Simulation summary

r²SCAN+rVV10 gives the reaction AsH3(g) + Cl* → AsH2* + HCl(g) (exchange with a surface group; the two bonds swap partners) at a surface Ge atom on Cl-covered Ge(110) (cell cross-section 1.36 nm² parallel to the surface) (remark: includes the strain of a crowded layer) a As-Ge distance at the transition state (a bond that the reaction forms) of 2.50 Å, a H-Cl distance at the transition state (a bond that the reaction forms) of 1.52 Å, a As-H distance at the transition state (a bond that the reaction breaks) of 1.73 Å, a Ge-Cl distance at the transition state (a bond that the reaction breaks) of 3.10 Å and a lower bound on the transition state's imaginary frequency of 371 cm-1.